Computed values

| Formula | System | Method | Remark | Length of the new Ge-F bond in the product [Å] |
|---|---|---|---|---|
| F-terminated Ge(100)-(2×1), one F per dimer atom | etch step (*Ge)2(*GeF)GeF + F(g) → (*Ge)(*GeF)GeF2 + *Ge• (F• breaking the Ge-Ge back bond), 1.28 nm² cell | r²SCAN+rVV10 | a structure isn't fully relaxed; its electronic state is in doubt | 1.73 |
| Si₀.₅Ge₀.₅(100) (2×1) reconstruction with one F on each atom of the dimers | etch step F(g) → F (on the site's own Ge), with the surface's Ge-F parted, and Si-F formed (the first reaction of F• near the Ge-Si back bond of (*Si)GeF3; once the site has reacted with 2 F2), at a site where one Ge atom starts bonded to F at 1.70, F at 1.74, F at 1.75, Si at 2.38 Å, 1.22 nm² cell | r²SCAN+rVV10 | its electronic state is in doubt; one random arrangement of the alloy | 1.70 |